DFT results

PBEsol gives Ti$_5$Pd$_6$Al (space group #71) a formation energy per atom of -0.6 eV/atom.